Calculations on cubic RbAlO$_2$ (rubidium aluminate) (Fd$\bar{3}$m) with r2SCAN yield an EFG V$_{zz}$ (Rb) of 0.00 ×10²¹ V/m², an EFG V$_{zz}$ (Al) of 0.00 ×10²¹ V/m², an EFG V$_{zz}$ (O) of 2.63 ×10²¹ V/m², an asymmetry parameter η of the O EFG tensor of 0.00, an absolute value of eQV_zz/h at the oxygen nucleus of 1.63 MHz and a highest O NQR frequency of 0.488 MHz.
With r2SCAN, we obtain for hexagonal YHfNi$_2$As$_2$ (P6$_3$/mmc) an EFG V$_{zz}$ (Y) of 0.62 ×10²¹ V/m², an asymmetry parameter η of the Y EFG tensor of 0.00, an EFG V$_{zz}$ (Hf) of 11.4 ×10²¹ V/m², an asymmetry parameter η of the Hf EFG tensor of 0.00, an absolute value of eQV_zz/h at the hafnium nucleus of 925 MHz and a highest Hf NQR frequency of 198 MHz.
Calculations on SrHfCu10 (Pmmm) with r2SCAN yield an EFG V$_{zz}$ (Sr) of 6.86 ×10²¹ V/m², an asymmetry parameter η of the Sr EFG tensor of 0.20, an absolute value of eQV_zz/h at the strontium nucleus of 50.6 MHz, a highest Sr NQR frequency of 8.41 MHz, an EFG V$_{zz}$ (Hf) of 18.6 ×10²¹ V/m² and an asymmetry parameter η of the Hf EFG tensor of 0.48.
With r2SCAN, we obtain for rhombohedral RbPaAs$_2$O$_6$ (R$\bar{3}$) an EFG V$_{zz}$ (As) of -24.5 ×10²¹ V/m², an asymmetry parameter η of the As EFG tensor of 0.00, an absolute value of eQV_zz/h at the arsenic nucleus of 184 MHz, a highest As NQR frequency of 92.0 MHz, an EFG V$_{zz}$ (O) of 9.12 ×10²¹ V/m² and an asymmetry parameter η of the O EFG tensor of 0.14.
Calculations on Y4GaSe3 (Pm-3m) with r2SCAN yield an EFG V$_{zz}$ (Ga) of 0.00 ×10²¹ V/m², an EFG V$_{zz}$ (Se) of 4.39 ×10²¹ V/m² and an asymmetry parameter η of the Se EFG tensor of 0.00.
With r2SCAN, we obtain for SrAg3F6 (Cmmm) an EFG V$_{zz}$ (Sr) of 3.82 ×10²¹ V/m², an asymmetry parameter η of the Sr EFG tensor of 0.77, an absolute value of eQV_zz/h at the strontium nucleus of 28.1 MHz and a highest Sr NQR frequency of 4.46 MHz.
With r2SCAN, we obtain for tetragonal Ti$_4$CO (I4$_1$md) an EFG V$_{zz}$ (C) of 0.45 ×10²¹ V/m², an asymmetry parameter η of the C EFG tensor of 0.80, an EFG V$_{zz}$ (O) of 0.12 ×10²¹ V/m², an asymmetry parameter η of the O EFG tensor of 0.11, an absolute value of eQV_zz/h at the oxygen nucleus of 0.076 MHz and a highest O NQR frequency of 0.023 MHz.
With r2SCAN, we obtain for HoScO3 (Pnma) an EFG V$_{zz}$ (Sc) of 1.68 ×10²¹ V/m², an asymmetry parameter η of the Sc EFG tensor of 0.90, an absolute value of eQV_zz/h at the scandium nucleus of 8.95 MHz and a highest Sc NQR frequency of 1.75 MHz.
Calculations on tetragonal Cs$_2$AuICl$_6$ (I4/mmm) with r²SCAN+rVV10 yield an EFG V$_{zz}$ (Cs) of 0.59 ×10²¹ V/m², an asymmetry parameter η of the Cs EFG tensor of 0.00, an absolute value of eQV_zz/h at the cesium nucleus of 0.049 MHz, a highest Cs NQR frequency of 0.011 MHz, an EFG V$_{zz}$ (I) of -152 ×10²¹ V/m² and an asymmetry parameter η of the I EFG tensor of 0.00.
Calculations on tetragonal Mo$_4$MnSiB$_2$ (I4/mcm) with r2SCAN yield an EFG V$_{zz}$ (Mo) of -6.28 ×10²¹ V/m², an asymmetry parameter η of the Mo EFG tensor of 0.10, an absolute value of eQV_zz/h at the molybdenum nucleus of 3.34 MHz, a highest Mo NQR frequency of 1.00 MHz, an EFG V$_{zz}$ (Mn) of 0.92 ×10²¹ V/m² and an asymmetry parameter η of the Mn EFG tensor of 0.87.
Calculations on trigonal InNpVCl$_6$ (P$\bar{3}$1c) with r²SCAN+U yield an EFG V$_{zz}$ (In) of -1.35 ×10²¹ V/m², an asymmetry parameter η of the In EFG tensor of 0.00, an absolute value of eQV_zz/h at the indium nucleus of 25.2 MHz, a highest In NQR frequency of 4.20 MHz, an EFG V$_{zz}$ (V) of -0.21 ×10²¹ V/m² and an asymmetry parameter η of the V EFG tensor of 0.00.
Calculations on triclinic C$_{14}$H$_{18}$ClCuN$_4$S$_2$ (P$\bar{1}$) with r²SCAN+rVV10 yield an EFG V$_{zz}$ (Cu) of 4.52 ×10²¹ V/m², an asymmetry parameter η of the Cu EFG tensor of 0.31, an absolute value of eQV_zz/h at the copper nucleus of 24.0 MHz, a highest Cu NQR frequency of 12.2 MHz, an EFG V$_{zz}$ (Cl) of 5.99 ×10²¹ V/m² and an asymmetry parameter η of the Cl EFG tensor of 0.56.
Calculations on tetragonal La$_2$Au$_4$ZnAl$_3$ (P$\bar{4}$m2) with r2SCAN yield an EFG V$_{zz}$ (La) of 5.71 ×10²¹ V/m², an asymmetry parameter η of the La EFG tensor of 0.21, an absolute value of eQV_zz/h at the lanthanum nucleus of 28.5 MHz, a highest La NQR frequency of 6.07 MHz, an EFG V$_{zz}$ (Zn) of 0.92 ×10²¹ V/m² and an asymmetry parameter η of the Zn EFG tensor of 0.00.
With r²SCAN+rVV10, we obtain for triclinic KAgBr$_6$ (P$\bar{1}$) an EFG V$_{zz}$ (K) of -1.68 ×10²¹ V/m², an asymmetry parameter η of the K EFG tensor of 0.34, an absolute value of eQV_zz/h at the potassium nucleus of 2.45 MHz, a highest K NQR frequency of 1.25 MHz, an EFG V$_{zz}$ (Ag) of -15.2 ×10²¹ V/m² and an asymmetry parameter η of the Ag EFG tensor of 0.31.
Calculations on HfPd5Si (P4/mmm) with r2SCAN yield an EFG V$_{zz}$ (Hf) of -0.19 ×10²¹ V/m², an asymmetry parameter η of the Hf EFG tensor of 0.00, an absolute value of eQV_zz/h at the hafnium nucleus of 15.5 MHz, a highest Hf NQR frequency of 3.33 MHz, an EFG V$_{zz}$ (Si) of 0.67 ×10²¹ V/m² and an asymmetry parameter η of the Si EFG tensor of 0.00.
Calculations on tetragonal La$_2$Ir$_4$InGe$_3$ (P$\bar{4}$m2) with r2SCAN yield an EFG V$_{zz}$ (La) of 6.99 ×10²¹ V/m², an asymmetry parameter η of the La EFG tensor of 0.06, an absolute value of eQV_zz/h at the lanthanum nucleus of 34.8 MHz, a highest La NQR frequency of 7.45 MHz, an EFG V$_{zz}$ (In) of -7.03 ×10²¹ V/m² and an asymmetry parameter η of the In EFG tensor of 0.00.
Calculations on tetragonal Ni$_3$IrGa$_4$ (I4/mmm) with r2SCAN yield an EFG V$_{zz}$ (Ga) of 3.77 ×10²¹ V/m², an asymmetry parameter η of the Ga EFG tensor of 0.10, an absolute value of eQV_zz/h at the gallium nucleus of 15.6 MHz and a highest Ga NQR frequency of 7.80 MHz.
With r2SCAN, we obtain for CaMgAg4 (F-43m) an EFG V$_{zz}$ (Ca) of 0.00 ×10²¹ V/m², an EFG V$_{zz}$ (Mg) of 0.00 ×10²¹ V/m², an EFG V$_{zz}$ (Ag) of -8.07 ×10²¹ V/m² and an asymmetry parameter η of the Ag EFG tensor of 0.00.
With r2SCAN, we obtain for orthorhombic MgPt$_2$ (Cmcm) an EFG V$_{zz}$ (Mg) of -0.75 ×10²¹ V/m², an asymmetry parameter η of the Mg EFG tensor of 0.76, an absolute value of eQV_zz/h at the magnesium nucleus of 3.60 MHz and a highest Mg NQR frequency of 0.990 MHz.
Calculations on tetragonal In$_5$Sn$_4$Bi (P4/mmm) with r2SCAN yield an EFG V$_{zz}$ (Bi) of -25.2 ×10²¹ V/m², an asymmetry parameter η of the Bi EFG tensor of 0.00, an absolute value of eQV_zz/h at the bismuth nucleus of 257 MHz and a highest Bi NQR frequency of 42.9 MHz.
Calculations on monoclinic Ba$_6$PTe$_2$I$_3$ (C2/m) with r²SCAN+rVV10 yield an EFG V$_{zz}$ (P) of 0.77 ×10²¹ V/m², an asymmetry parameter η of the P EFG tensor of 0.22, an EFG V$_{zz}$ (Te) of 2.32 ×10²¹ V/m² and an asymmetry parameter η of the Te EFG tensor of 0.06.
With r2SCAN, we obtain for Gd5O4(SeO3)2Br3 (C2/m) an EFG V$_{zz}$ (Se) of -35.9 ×10²¹ V/m² and an asymmetry parameter η of the Se EFG tensor of 0.11.
Calculations on cubic Sr$_3$LaMn$_4$O$_{12}$ (Im$\bar{3}$m) with r²SCAN+U yield an EFG V$_{zz}$ (Sr) of -1.62 ×10²¹ V/m², an asymmetry parameter η of the Sr EFG tensor of 0.00, an absolute value of eQV_zz/h at the strontium nucleus of 12.0 MHz, a highest Sr NQR frequency of 2.00 MHz, an EFG V$_{zz}$ (La) of -0.45 ×10²¹ V/m² and an asymmetry parameter η of the La EFG tensor of 0.00.
Calculations on trigonal BaCaMg$_2$Si$_2$ (P$\bar{3}$m1) with r2SCAN yield an EFG V$_{zz}$ (Ba) of -3.83 ×10²¹ V/m², an asymmetry parameter η of the Ba EFG tensor of 0.00, an absolute value of eQV_zz/h at the barium nucleus of 21.9 MHz, a highest Ba NQR frequency of 10.9 MHz, an EFG V$_{zz}$ (Ca) of 0.21 ×10²¹ V/m² and an asymmetry parameter η of the Ca EFG tensor of 0.00.
Calculations on triclinic RbAlP$_2$O$_7$ (P$\bar{1}$) with r2SCAN yield an EFG V$_{zz}$ (Al) of 0.58 ×10²¹ V/m², an asymmetry parameter η of the Al EFG tensor of 0.38, an absolute value of eQV_zz/h at the aluminum nucleus of 2.04 MHz and a highest Al NQR frequency of 0.597 MHz.
With r²SCAN+rVV10, we obtain for tetragonal CdH$_2$I$_2$ (I4/mcm) an EFG V$_{zz}$ (I) of -39.7 ×10²¹ V/m², an asymmetry parameter η of the I EFG tensor of 0.10, an absolute value of eQV_zz/h at the iodine nucleus of 661 MHz and a highest I NQR frequency of 198 MHz.
Calculations on tetragonal Nb$_2$FeB$_2$ (P4/mbm) with r2SCAN yield an EFG V$_{zz}$ (B) of 0.19 ×10²¹ V/m², an asymmetry parameter η of the B EFG tensor of 0.52, an absolute value of eQV_zz/h at the boron nucleus of 0.188 MHz and a highest B NQR frequency of 0.098 MHz.
With r2SCAN, we obtain for Ca2Ni7ZnAs3 (I-4m2) an EFG V$_{zz}$ (Ca) of 0.86 ×10²¹ V/m², an asymmetry parameter η of the Ca EFG tensor of 0.03, an absolute value of eQV_zz/h at the calcium nucleus of 0.853 MHz, a highest Ca NQR frequency of 0.183 MHz, an EFG V$_{zz}$ (Zn) of 0.77 ×10²¹ V/m² and an asymmetry parameter η of the Zn EFG tensor of 0.00.
With r²SCAN+rVV10, we obtain for monoclinic C$_6$H$_6$O$_2$S (P2$_1$/c) an EFG V$_{zz}$ (S) of -17.9 ×10²¹ V/m², an asymmetry parameter η of the S EFG tensor of 0.89, an absolute value of eQV_zz/h at the sulfur nucleus of 30.0 MHz and a highest S NQR frequency of 16.9 MHz.
With r2SCAN, we obtain for trigonal AgZnAlF$_6$ (P$\bar{3}$1c) an EFG V$_{zz}$ (Ag) of -1.73 ×10²¹ V/m², an asymmetry parameter η of the Ag EFG tensor of 0.00, an EFG V$_{zz}$ (Zn) of 2.57 ×10²¹ V/m², an asymmetry parameter η of the Zn EFG tensor of 0.00, an absolute value of eQV_zz/h at the zinc nucleus of 7.58 MHz and a highest Zn NQR frequency of 2.27 MHz.
Calculations on L12 Ni$_3$Ge with r2SCAN yield an EFG V$_{zz}$ (Ni) of -5.02 ×10²¹ V/m², an asymmetry parameter η of the Ni EFG tensor of 0.00, an absolute value of eQV_zz/h at the nickel nucleus of 19.7 MHz, a highest Ni NQR frequency of 9.83 MHz and an EFG V$_{zz}$ (Ge) of 0.00 ×10²¹ V/m².
Calculations on tetragonal La$_2$Pd$_3$CuSn$_4$ (P$\bar{4}$m2) with r2SCAN yield an EFG V$_{zz}$ (La) of 4.74 ×10²¹ V/m², an asymmetry parameter η of the La EFG tensor of 0.33, an absolute value of eQV_zz/h at the lanthanum nucleus of 23.6 MHz, a highest La NQR frequency of 5.01 MHz, an EFG V$_{zz}$ (Cu) of -0.72 ×10²¹ V/m² and an asymmetry parameter η of the Cu EFG tensor of 0.00.